{"compound": "AuBiS2", "space_group": "R-3m", "method": "PBEsol", "lowest optical phonon at the zone centre (negative if imaginary) [cm⁻¹]": 42.89, "mean electronic relative permittivity": 9.936, "long-wavelength refractive index (mean over directions)": 3.152}
{"compound": "GaInPSb", "space_group": "Pmm2", "system": "(100) in-plane biaxial strain of +1%", "method": "MS0", "volume [Å³/atom]": 28}
{"compound": "Ca6HfS8", "space_group": "Fm-3m", "method": "PET-OMat-S (machine-learned potential)", "bulk modulus [GPa]": 52}
{"compound": "LiAlSe2", "space_group": "P-4m2", "method": "PBEsol", "lowest optical phonon at the zone centre (negative if imaginary) [cm⁻¹]": 82.38, "mean electronic relative permittivity": 5.153, "long-wavelength refractive index (mean over directions)": 2.270, "birefringence (extraordinary less ordinary index)": -0.110}
{"compound": "Zr4ZnSnC2", "space_group": "P-6m2", "method": "PBEsol", "lowest optical phonon at the zone centre (negative if imaginary) [cm⁻¹]": 55.70, "resistivity from phonons at 300 K (in the basal plane) [μΩ cm]": 38.84, "electrons' mean free path at 300 K [nm]": 4.795}
{"compound": "Co3Pd4RuSi4", "space_group": "I-42m", "method": "r2SCAN+rVV10", "energy of formation [eV/atom]": -0.4}
{"compound": "AlGa3In2P6", "space_group": "P1", "method": "HSE06", "remark": "doubtful: it includes the strain energy of another functional's geometry", "energy of formation [eV/atom]": -0.5}
{"compound": "Fe5Si", "space_group": "Cmmm", "method": "r2SCAN", "energy of formation [eV/atom]": -0.1}
{"compound": "MnPbAl2", "space_group": "I4/mmm", "method": "PBEsol", "density of states within about 0.2 eV of the Fermi level [states/eV per atom]": 0.439, "mean Fermi velocity [10⁵ m/s]": 6.401, "spin polarisation near the Fermi level [%]": 2.21, "shear modulus (Hill average) [GPa]": 10.95, "Young's modulus (Hill average) [GPa]": 31.09, "elastic constant C11 [GPa]": 111.5}
{"compound": "BaMgPt2Al", "space_group": "I-4m2", "method": "PBEsol", "energy of formation [eV/atom]": -0.8}
{"compound": "ScHf2B6", "space_group": "P6/mmm", "method": "r2SCAN-L", "density of states within about 0.2 eV of the Fermi level [states/eV per atom]": 0.162}
{"compound": "Al2InS3", "space_group": "C2/m", "method": "DD-r2SCANH", "calculated band gap [eV]": 2.8}